DFT results

With r²SCAN+rVV10, we obtain for U2YK3Se6 [C2/m, #12] an occupation n_3p per K atom of 6.0, a mean energy of the filled potassium 3p states measured from the valence band edge of -14.94 eV, an occupation n_4d per Y atom of 1.7, an occupation n_6d per U atom of 2.0, an occupation n_5f per U atom of 3.2 and a mean energy of the filled uranium 5f states measured from the valence band edge of -0.27 eV. With r²SCAN+rVV10, we obtain for Co2La10Cs2I17 [C2/m, #12] an E_hull of 0.0 meV/atom, an E_coh per atom of 4.01 eV/atom, a crystallographic density Dx of 5.10 g/cc and a formation energy per atom including spin-orbit coupling of -1.463 eV/atom. Calculations on Zr2CaTeO8 [Cmmm, #65] with r2SCAN yield an electron DOS mass mde of 1.4 m_e, an effective density of states in the conduction band at 300 K of 4.2e+19 cm⁻³, an energy offset of the second conduction band from the first of 1.69 eV, a mh* of 2.4 m_e, a mdh* of 2.3 m_e and an effective density of states for holes at T = 300 K of 9e+19 cm⁻³. Calculations on AlGa6Mg [P4/mmm, #123] with r2SCAN yield a Ga–Al nearest-neighbor distance of 2.87 angstrom, a shortest Ga–Ga distance of 2.87 angstrom and a Mg–Ga nearest-neighbor distance of 2.93 angstrom. Calculations on Zn3RhSr2 [Pmm2, #25] with r2SCAN yield a free-carrier plasma frequency of 4.58 eV, a root-mean-square Fermi velocity of 6.68 ×10⁵ m/s, a ρ0λ product of 16.6 ×10⁻¹⁶ Ω m², a ħω_p,min of 4.09 eV, a maximum plasma energy ħω_p of 5.21 eV and a ρ × λ (best axis) of 13.0 ×10⁻¹⁶ Ω m². Calculations on La2Cu2Sn3 [Cmcm] with r2SCAN yield a CIELAB lightness L* of 77, an a* value of 2, a CIELAB b* of 1 and a CIELAB chroma of 2. Calculations on Cs2Ca3(SO4)4 [P21/c] with r2SCAN yield an EFG tensor eigenvalue Vzz for Cs of 7.63 ×10²¹ V/m², a quadrupole asymmetry parameter for cesium of 0.81, a modulus of the cesium nuclear quadrupole coupling e²Qq/h of 0.633 MHz and a highest-frequency Cs NQR line of 0.126 MHz. With r²SCAN+rVV10, we obtain for C15H24CrN3 [R3, #146] a Cr magnetic moment of 2.32 μ_B. With r2SCAN, we obtain for Mg7Cu17O24 [Pmm2, #25] an electron effective mass along the a axis of 2.8 m_e, an electron effective mass along [001] of 3.2 m_e and an electron mass parallel to the b-axis of 8.1 m_e. Calculations on SnPt6Te2 [I4mm, #107] with r2SCAN yield an imaginary part of the interband dielectric function at 3 eV of 12 and an imaginary part of the interband dielectric function at 5 eV of 7.1. Calculations on Cs6TeI2Br2 [C2/m, #12] with r²SCAN+rVV10 yield an E_hull of 97 meV/atom, an E_coh per atom of 2.84 eV/atom, a crystallographic density Dx of 3.45 g/cc and a formation energy per atom including spin-orbit coupling of -1.644 eV/atom. Calculations on PtLa4PSe2 [P2/m, #10] with r²SCAN+rVV10 yield an elastic tensor component C11 of 94.9 GPa, an elastic tensor component C12 of 57.3 GPa, an elastic tensor component C13 of 52.7 GPa, an elastic tensor component C22 of 116 GPa, an elastic tensor component C23 of 57.2 GPa and an elastic tensor component C33 of 104 GPa.